Calculated properties

Task: estimate the GGA-PBE result for barium cobalt tungsten sulfide (Ba$_2$CoWS$_6$) (Fm-3m) (at a pressure of 8 GPa).
Answer: net magnetization 0.1 μB per atom

Q: What does GGA-PBEsol give for manganese cobalt titanium oxide (MnCoTi$_2$O$_6$) (R3)?
A: The net magnetization is 0.2 μB per atom.

Q: What does GGA-PBEsol give for intermetallic Eu$_2$HgAl (Fm-3m)?
A: The net magnetization is 3.5 μB per atom.

Q: What does BLYP give for copper indium tin oxide (CuIn$_2$SnO$_6$) (P-6m2) (+1% (0001) biaxial strain)?
A: The net magnetization is 0.0 μB per atom.

Q: What does r²SCAN give for V$_4$S$_7$Se (R3m)?
A: The net magnetization is 0.3 μB per atom.

Q: What does AM05 give for Li2MnV3O8 (P63mc)?
A: The net magnetization is 0.6 μB per atom.

Task: estimate the DFT-LDA result for manganese boride (MnB$_2$) (P6/mmm) (shear strain of +2.25% between the [11-20] and [0001] directions) (remark: not the ground state).
Answer: net magnetization 0.6 μB per atom
As measured, unstrained MnB2 (AlB2 type, P6/mmm) has a saturation moment per atom of 0.0833 μB (bulk magnetic measurements).

Q: What does GGA-PBEsol give for hexagonal NdPO$_4$?
A: The net magnetization is 0.5 μB per atom.

Task: estimate the PBE+U result for barium iron thallium oxide (Ba$_2$FeTl$_2$O$_6$) (I4/mmm).
Answer: net magnetization 0.3 μB per atom

Task: estimate the GGA-PBE result for intermetallic IrMn (P4/mmm).
Answer: net magnetization 0.0 μB per atom

Task: estimate the WC result for intermetallic CoPtNi$_2$ (Pmmm).
Answer: net magnetization 0.8 μB per atom

Task: estimate the r²SCAN result for silver lithium manganese sulfide (AgLiMnS$_2$) (I-4m2) (remark: not the ground state).
Answer: net magnetization 1.0 μB per atom

Task: estimate the GGA-PBEsol result for iron cobalt boride (FeCoB) (Ima2) (biaxially strained by +3% in the (001) plane, cell otherwise fixed).
Answer: net magnetization 1.0 μB per atom

Task: estimate the vdW-DF2 result for iron bromide (FeBr$_3$) (R-3) (remark: not the ground state).
Answer: net magnetization 1.2 μB per atom

Q: What does r²SCAN give for V2PBr (Amm2) (at 10 GPa)?
A: The net magnetization is 0.0 μB per atom.

Q: What does GGA-PBEsol give for intermetallic MnFePd$_6$ (P4/mmm)?
A: The net magnetization is 1.1 μB per atom.